First-principles data

compound  symmetry  case  functional  remark  result
Sn4PbAs2 (tin lead arsenide)  P1, No. 1  -  r2SCAN meta-GGA  -  density of states within about 0.4 eV of the Fermi level 0.223 states/eV per atom
Au2SnBi  P3m1  on the lattice of Cu2SnBi  optB88-vdW  -  density of states within about 0.4 eV of the Fermi level 0.334 states/eV per atom
Ag5Te2Se  C2/c, No. 15  -2.4% (001) biaxial strain  DFT-LDA  doubtful: the average over energy may be far from the value at the Fermi level itself, and can even change the other way  density of states within about 0.4 eV of the Fermi level 0.348 states/eV per atom
MnPd5As (manganese palladium arsenide)  P4/mmm, No. 123  ↑↑ spin arrangement  rev-vdW-DF2  -  density of states within about 0.4 eV of the Fermi level 0.349 states/eV per atom; spin polarisation near the Fermi level 34.10 %; largest spin moment on one atom 3.932 μB
W6Si3C2N  P2, No. 3  -0.5% (001) biaxial strain  HSE06 hybrid DFT  -  density of states within about 0.4 eV of the Fermi level 0.340 states/eV per atom; energy relative to the unstrained cell 1.168 meV/atom; mean in-plane stress, positive in tension -2.735 GPa
intermetallic CrCoPt6  P4mm, No. 99  +2% (001) biaxial strain  BEEF-vdW  -  density of states within about 0.4 eV of the Fermi level 1.320 states/eV per atom; largest spin moment on one atom 2.877 μB
PtGeNiSi3  Pm, No. 6  -  r2SCAN meta-GGA  -  density of states within about 0.4 eV of the Fermi level 0.278 states/eV per atom
intermetallic Ta2VRu3  P6_3/mmc, No. 194  -  DFT (PBEsol)  -  density of states within about 0.4 eV of the Fermi level 1.064 states/eV per atom
V6TeSe  P3  -  SCAN  -  density of states within about 0.4 eV of the Fermi level 0.600 states/eV per atom
RuCoSi4 (ruthenium cobalt silicide)  R-3m, No. 166  under an applied pressure of 15 GPa  DFT (PBEsol)  -  density of states within about 0.4 eV of the Fermi level 0.361 states/eV per atom
intermetallic Co3Pd2  R-3m, No. 166  AFM, alternating (11-20) planes  SOGGA11  -  density of states within about 0.4 eV of the Fermi level 2.036 states/eV per atom; largest spin moment on one atom 1.538 μB
intermetallic Ni2MnFe  Pmmm, No. 47  -  HSE06 hybrid DFT  -  density of states within about 0.4 eV of the Fermi level 0.379 states/eV per atom; spin polarisation near the Fermi level -39.65 %; largest spin moment on one atom 3.823 μB